First-principles data

1T-VTe2 (space group P-3m1), sheet, 1 layer; LDA; total magnetic moment per atom 0.2 Bohr magnetons per atom
tetragonal CdMn₂Si (space group #123), (110) surface, thickness t = 3.9 Å; PBEsol; total magnetic moment per atom 1.6 Bohr magnetons per atom
cubic Pt₃Gd (space group #221), (111) surface, thickness t = 7.1 Å; r2SCAN; total magnetic moment per atom 1.8 Bohr magnetons per atom
hexagonal Gd₂O₃ (space group #164), (0001) surface, thickness t = 11.7 Å; LDA+U; total magnetic moment per atom 2.8 Bohr magnetons per atom
NaCrSSe (space group R3m); PBE; total magnetic moment per atom 0.8 Bohr magnetons per atom
LiMnAs (space group P4/nmm), (100) surface, 3.8 Å film; PBE (remark: not the ground state); total magnetic moment per atom 1.1 Bohr magnetons per atom
CdI2-type FeBr2 (space group P-3m1), sheet, 2 layers; rev-vdW-DF2; total magnetic moment per atom 1.3 Bohr magnetons per atom
NbN, (10-10)-oriented film, ~10 Å thick, outermost Nb replaced by Mo; PBEsol; total magnetic moment per atom 0.2 Bohr magnetons per atom